Simulation summary

interstitial O in amorphous InGaZnO4, at a site where it rests at charge 0 as a peroxide ion, with O bonded to In at 2.12 Å, In at 2.16 Å, and O bonded to In at 2.11 Å by DFT-r2SCAN (remark: a learned potential made the glass; not checked against measurements, and a related check on crystals missed; one site in one model) → transition level above valence band (0/-2) 0.57 eV
thermal ALD of NiAl on Al/Ni-terminated NiAl(110) using Ni(acac)2 followed by Al(CH3)3, doses: 10 Pa for 2 s then 100 Pa for 10 s, with 5 s purges, acac: acetylacetonate by a mean-field microkinetic model on RPBE//rev-vdW-DF2 (worse than guessing on published processes) (remark: this model missed its lab check; the model has no sink for the precursor's carbon, so any that stays limits growth; the cycles deposit an excess of the co-reactant's metal, with solid C favoured; the co-reactant alone keeps depositing its own metal; not yet steady) → net Al growth per cycle (400 °C) 1.2 atoms/nm², net Ni growth per cycle (400 °C) 0.00 atoms/nm²
In_6 on H-terminated Si(100)-(2×1), one H per dimer atom, lowest total energy among the structures sampled, no cluster-surface reaction by r2SCAN+rVV10 (remark: this method missed its lab check; a larger cell may hold a lower, longer shape; rests on an intact structure that is metastable against reacting with the surface) → binding energy per atom against isolated adatoms (positive if bound) 0.70 eV, energy to detach one atom as an isolated adatom 1.51 eV, binding energy per atom against free atoms (positive if bound) 1.80 eV, energy to split into adsorbed clusters of 4 and 2 atoms 1.66 eV, energy to split into adsorbed clusters of 3 and 3 atoms 1.70 eV
thermal ALD of NiSi2 on Si-terminated NiSi2(111) from Ni(tmeda)Cl2, then Si2Cl6, then H2, doses: 10 Pa for 2 s then 100 Pa for 10 s then 100 Pa for 10 s, with 5 s purges, tmeda: tetramethylethylenediamine by a mean-field microkinetic model on optB88-vdW//rev-vdW-DF2 (worse than guessing on published processes) (remark: this model missed its lab check; growth from the precursor alone may be false; the model has no sink for the precursor's carbon, so any that stays limits growth; some by-products' volatility is assumed; saturation is unsure, as dense layers rebuild the surface; self-limited growth, off the film's composition) → net Ni growth per cycle (400 °C) 3.6 atoms/nm², net Si growth per cycle (400 °C) 0.41 atoms/nm²
gas-phase dissociative ionization e⁻ + AsPhCl2 → AsCl2⁺ + Ph + 2 e⁻ by PBE0-D3(BJ)//ωB97X-D3(BJ) (remark: not checked against measurements) → thermochemical threshold energy at 0 K 11.69 eV
zinc blende GaAs (#216), nearest-neighbor Sn_Ga–Va_Ga pair, minimum-energy geometry along the jump path by DFT-HSE06 (remark: a rival form or path lies close; the same calculation in r2SCAN missed its lab check) → relaxation volume (charge -2, Fermi level at the valence band top) -5.9 Å³, relaxation volume (charge -2, Fermi level at the conduction band bottom) -43.4 Å³
the reaction CHCH(O)CHC* → CCHCH(C)O* + H* on Ru(0001) by optB88-vdW//rev-vdW-DF2 (remark: the same calculation in rev-vdW-DF2 missed its lab check) → activation barrier from the adsorbed reactant 0.41 eV
a-In–Ga–Zn–O with cation ratio In:Ga:Zn = 1:4:1, O atom (bonded to 1 In and 3 Ga at 1.92 to 2.52 Å), non-defective cell, melt-quench realization 1 by DFT-r2SCAN (remark: such values missed their lab check; a learned potential made the glass) → quadrupole coupling C_Q of ¹⁷O 2.24 MHz, field-gradient asymmetry η 0.60
tetragonal (P42/nmc) HfO2 co-doped with 3.12 at.% Lu and 3.12 at.% Ta (cation basis), stress-free, Hf30LuTaO64 SQS supercell, one configuration by r2SCAN+rVV10 (remark: this method missed its lab check; the cell is held, and may deform if free; functionals disagree widely) → mean static permittivity (at fixed strain) 81.2, lowest principal static permittivity (at fixed strain) 17.9, middle principal static permittivity (at fixed strain) 86.6, highest principal static permittivity (at fixed strain) 139.2
adsorbed P2 on Si-terminated tetragonal MoSi2(112) by rev-vdW-DF2 (remark: the surface itself rearranges) → shortest bond from adsorbate P to surface Si 2.23 Å, shortest bond from adsorbate P to surface Mo 2.60 Å, P-P bond length within the adsorbate 2.23 Å
α-quartz SiO2 (#154), point defect Au_Si, charge +1, spin 1, about C1 symmetry, nucleus: O with 1 Si at 1.65 Å and 1 Au at 1.87 Å, 1.87 Å from the atom with the most spin, the lower in isotropic coupling's size of 2 such by r2SCAN on HSE06 geometries (remark: in a test radical the isotropic part was over 25% off the all-electron value) → isotropic ¹⁷O hyperfine coupling a -18.6 MHz, axial ¹⁷O hyperfine coupling b (A∥ = a + 2b) -24.5 MHz
adlayer of acac on Si-terminated PtSi(011) (axes b < a < c), 1.58 nm² cell, acac: acetylacetonate by rev-vdW-DF2 → work function (0.6 per nm²) 4.17 eV, mean Bader charge per adsorbate (0.6 per nm²) -1.08 e, work function (1.3 per nm²) 3.73 eV, mean Bader charge per adsorbate (1.3 per nm²) -1.17 e, work function (1.9 per nm²) 3.41 eV, mean Bader charge per adsorbate (1.9 per nm²) -1.24 e
the gas-phase reaction MoF6 + Si(NH2)4 → Mo(NH2)F5 + SiF(NH2)3, second reactant: a molecular model of an amino group; surface modeled: silicon nitride by ωB97M-V//ωB97X-D3(BJ) → Eckart tunneling factor at the highest transition state (100 °C) 1, Eckart tunneling factor at the highest transition state (200 °C) 1, Eckart tunneling factor at the highest transition state (300 °C) 1, Eckart tunneling factor at the highest transition state (400 °C) 1
211 MAX phase Ta2AlC, r2SCAN-relaxed structure by PBEsol + Boltzmann transport with a constant mean free path (remark: the same calculation in r2SCAN missed its lab check; so anisotropic that a polycrystal's value can lie far from the mean) → apparent carrier density from the size of the mean Hall coefficient at 295 K 2.29 ×10²² cm⁻³, Hall mobility at 295 K per nm of mean free path 2.03 cm²/(V s)
monoclinic ZrO2 (#14), point defect Fe_Zr, charge +2, spin 3, about C1 symmetry, nucleus: O with 1 Fe at 1.80 Å and 2 Zr at 2.18 to 2.21 Å, 1.8 Å from the atom with the most spin by r2SCAN on HSE06 geometries (remark: in a test radical the isotropic part was over 25% off the all-electron value) → isotropic ¹⁷O hyperfine coupling a -6.43 MHz, axial ¹⁷O hyperfine coupling b (A∥ = a + 2b) -3.58 MHz
SrPdTl2 (#63), geometry optimized at the r²SCAN level, axis convention a < c < b by DFT-PBEsol → ballistic conductance per area (across the (001) plane) 0.454 ×10¹⁵ S/m², ballistic conductance per area (across the (100) plane) 0.535 ×10¹⁵ S/m², ballistic conductance per area (across the (010) plane) 0.413 ×10¹⁵ S/m², ballistic conductance per area (across the (110) plane) 0.526 ×10¹⁵ S/m², ballistic conductance per area (across the (101) plane) 0.513 ×10¹⁵ S/m², ballistic conductance per area (across the (011) plane) 0.467 ×10¹⁵ S/m²